DFT results

| crystal | symmetry | case | functional | remark | result |
|---|---|---|---|---|---|
| gaseous ScCl2Br⁺ | - | doublet, cation of: bromodichloroscandium | ωB97X-D3(BJ) | - | Hirshfeld charge on the Sc atom 0.89 e; least positive Hirshfeld charge on one Cl atom -0.09 e; most positive Hirshfeld charge on one Cl atom 0.00 e; Hirshfeld charge on the Br atom 0.20 e; Hirshfeld spin population on the Sc atom 0.00; lowest Hirshfeld spin population on one Cl atom 0.00 |
| diamond cubic Si | Fd-3m | Re on Si's site, net spin 1 μB at charge 0 and 0 μB at charge -1 | HSE06 hybrid DFT | from an extrapolated curve; such barriers missed their lab check, and real ones can be far lower | classical capture barrier from the configuration-coordinate curves (hole capture at charge -1) 0.93 eV |
| tantalum mononitride | #187 | Si diffusing by the vacancy mechanism, on N's site, paired with a vacancy of N, rich limits set by the pure elements or spontaneous vacancies, ignoring other compounds | RPBE on r²SCAN geometries | the same calculation in r2SCAN missed its lab check; may not be converged with the cell's size; diffusion in real samples may be far faster | activation energy of diffusion with equilibrium vacancies (Ta-rich) 5.93 eV; activation energy of diffusion with equilibrium vacancies (N-rich) 7.82 eV |
| gas-phase reaction PhEt → cyclo[C(CHCH3)CHCHCHCHCH] + H | - | PhEt: ethylbenzene | CCSD(T)//PBE0-D3(BJ) | not checked against measurements | reaction enthalpy at 298 K 367.6 kJ/mol |
| PF₂* on Co/Si-terminated CoSi(100) | - | - | rev-vdW-DF2 | - | net Bader charge on the adsorbate -0.46 e; work function change on adsorption (one adsorbate per 1.17 nm²) 0.30 eV; highest harmonic wavenumber of the adsorbate 791 cm-1 |
| β-Si₃N₄(0001) (NH₂: 6.0 nm⁻², NH: 6.0 nm⁻²) | - | etch step (*N)2(*NH)SiF + H2S(g) → (*N)2SiF(SH)···*NH2 (H2S adding across the Si-N back bond (to *NH)), 1.50 nm² cell | HSE06-D3(BJ)//r²SCAN+rVV10 with a ωB97M-V cluster correction | not checked against measurements | adsorption energy before reaction (negative if bound) -0.31 eV; reaction energy (from the separated reactants to the product) 1.06 eV |
| the gas-phase reaction TiCp2I2 → TiCp2I + I | - | - | ωB97M(2)//PBE0-D3(BJ) | - | bond dissociation enthalpy at 298 K 202.8 kJ/mol |
| N on O's site in amorphous InGaZnO4 of low density (5.53 g/cm³) | - | at an O site originally bonded to Ga at 1.90 Å, In at 2.25 Å, In at 2.25 Å, In at 2.32 Å | HSE06 hybrid DFT | a learned potential made the glass; not checked against measurements, and a related check on crystals missed; the RPA puts such levels lower in energy; one site in one model | transition level below conduction band (+1/-1) 0.77 eV |
| wurtzite aluminum nitride | - | Ru at the Al position, charge +1, no free-carrier scattering, 1e20 defects/cm³ | PBEsol (partly with r²SCAN force constants) + T-matrix and Boltzmann transport | the same calculation in r2SCAN missed its lab check on dopants that give free carriers; from a small supercell, whose images affect the defect strongly | mean phonon-defect scattering rate from the mass change alone (2 THz) 1.4 ns⁻¹; mean phonon-defect scattering rate from the mass change alone (3 THz) 12 ns⁻¹; mean phonon-defect scattering rate from the mass change alone (4 THz) 91 ns⁻¹; mean phonon-defect scattering rate from the mass change alone (6 THz) 130 ns⁻¹; mean phonon-defect scattering rate from the mass change alone (8 THz) 64 ns⁻¹; mean phonon-defect scattering rate from the mass change alone (12 THz) 61 ns⁻¹ |
| tetragonal (P42/nmc) HfO2 with Lu on 12.5% of the cation sites and compensating vacancies on 3.12% of the O sites | - | stress-free, one quasi-random Hf28Lu4O62 cell | r2SCAN meta-GGA | the same calculation in r2SCAN+rVV10 missed its lab check; the tetragonal cell is distorted, and is tetragonal only on average | mean static permittivity (at fixed strain) 24.7; lowest principal static permittivity (at fixed strain) 23.0; middle principal static permittivity (at fixed strain) 24.8; highest principal static permittivity (at fixed strain) 26.2 |
| Ir(111), with a quarter layer of O in fcc hollows (2×2) | - | Cl atom (bonded to W; Cl-W 2.31 Å) of intact adsorbed WCl5, coverage 0.98 per nm² | RPBE ΔSCF on r²SCAN+rVV10 geometries | not checked against measurements; a bond of the surface opens | core-level Cl 2p3/2 binding-energy shift (relative to Cl bonded to H in gaseous HCl, after adding the adsorbate-free surface's work function) -4.04 eV |
| a-Ga-Zn-O (cation ratio Ga:Zn = 5:1) | - | Ga atom (bonded to 5 O; 2.56 Å from the defect) at interstitial H (charge +1; as a hydroxyl; nearest metals Ga at 2.5 Å, Ga at 2.5 Å, Zn at 2.5 Å, Zn at 2.5 Å and Ga at 2.6 Å) | LAK on r²SCAN geometries | such values missed their lab check; a learned potential made the glass; includes a lasting rearrangement of the glass | quadrupole coupling C_Q of ⁷¹Ga -17.9 MHz |
| CH₃-terminated amorphous SiO₂ (4.1 Si-CH₃ nm⁻²) | - | F atom (bonded to C of the surface) of reacted F2 (split into F (on Si) and CH3F (with CH3 from the slab, with no bond to the surface)), coverage 0.69 per nm² | PBEsol ΔSCF on r²SCAN+rVV10 geometries | not checked against measurements; one small patch, and a learned potential made the glass; other products may be lower | core-level F 1s binding-energy shift (relative to F bonded to F in gaseous F2) -5.79 eV |
| H abstraction from adsorbed cyclo[CH(CH₂CH₃)CH₂CH₂CH₂CH₂] giving adsorbed cyclo[C(CH₂CH₃)CH₂CH₂CH₂CH₂] and adsorbed H on Ru/Si-terminated CsCl-type RuSi(110) | - | - | harmonic transition-state theory on RPBE//rev-vdW-DF2 | - | log10 of the backward rate constant in s⁻¹ (300 °C, per site at unit coverages) 5.8; log10 of the reaction probability per collision from the gas (300 °C) -23.7 |
| bare monoclinic ZrO2(-111) | - | surface Zr atom (bonded to 6 O, and to O of the adsorbate; 1.3 Å below the adsorbate-free surface's top heavy atom; one of 2 alike) beside reacted acetic acid (split into C2H3O2 (on Zr) and H (on O)), coverage 0.75 per nm² | HSE06 ΔSCF on r²SCAN+rVV10 geometries | its lab check passed, but had no case like this; its calibration, in a metal, may not carry over; other products may be lower; less sure for a transition metal in a compound | core-level Zr 3d5/2 binding energy (from the vacuum level of the adsorbate-free surface, calibrated to one measured line) 186.87 eV |
| OSG (SiCOH) with two methyl groups per three Si atoms (modeled as Si₂₇C₁₈O₄₅H₅₄) | - | reaction Si-O + H2S → Si-SH + H-O of one molecule with one Si-O bond, lowest found in a search over such bonds | rev-vdW-DF2 on r²SCAN+rVV10 geometries | the same calculation in r2SCAN+rVV10 missed its lab check on reaction energies; the glass is a bond-switching model | reaction energy (from the free gas and the empty glass, negative if favourable) 0.15 eV |